Computed values

Compound, Space group, Case, Theory, Remark, Result
zinc-blende GaAs, "F-43m, #216", "substitutional Ag impurity at the Ga site, net magnetization 2 μB (q = 0), 1 μB (q = -1)", r²SCAN, such energies were too low in their lab check, "vertical emission energy for radiative electron capture at charge state 0 0.65 eV; vertical photoionization energy for electron emission from charge state -1 0.79 eV; vertical luminescence energy for valence-band hole capture, initial defect charge -1 0.17 eV; vertical valence-band-to-defect transition energy, initial charge 0 0.30 eV"
α-cristobalite SiO2(101) with 4.9 single silanols per nm², -, "band of the O-H stretch of hydrogen-bonded OH bonded to Hf and Si (one mode per cell) at the reacting site before the step O-HfBr3* + H → O-HfBr2* + HBr (earlier: HfBr4 binds at O-H and loses Br as HBr), 1.6 nm² cell", PBEsol, not checked against measurements, IR intensity per cell with the field normal to the surface 2.1 km/mol
W, Im-3m, "Ca migration by the vacancy mechanism, on W's site, paired with a vacancy of W", RPBE on r²SCAN geometries, the same calculation in r2SCAN missed its lab check on differences between solutes, "E_a for diffusion, equilibrium c_v 4.52 eV; E_a for diffusion at constant c_v 1.28 eV"
surface step H2* + Cl* → HCl* + H* on the mixed Al/Ir-terminated IrAl(110) surface carrying 7.8 preadsorbed Cl per nm², -, 1.02 nm² of surface per periodic cell, RPBE//rev-vdW-DF2, "not checked against measurements; the layer rearranges into a higher form than its reference, and a lower one may exist", ΔE_rxn (species adsorbed separately) -0.96 eV